formula & theory & remark & result \\
\hline
orthorhombic Au$_2$O$_3$(010)/tetragonal CuGaS$_2$(110) interface & r²SCAN+rVV10 & - & work of separation 2.38 J/m²; shortest distance across 1.89 Å; interface dipole 0.494 eV \\
monolayer BiOI on Pd(111) & r²SCAN+rVV10 & - & unrelaxed work of separation 0.888 J/m²; spacing 2.47 Å; work function of the contact 5.32 eV; change of vacuum level on adding the sheet -0.789 eV \\
cubic LaH$_2$(110)/cubic AlP(110) interface & r²SCAN+rVV10 & this method failed a lab check: work of separation & work of separation 1.77 J/m² \\
Pt(001) on top of Ta$_2$O$_5$(111) (B-type pentoxide type) & r²SCAN+rVV10 & this method failed a lab check: a work of adhesion's change between two substrates & work of separation 1.10 J/m²; work of adhesion (at most twice the metal's surface energy) 1.10 J/m²; contact angle 124 degrees \\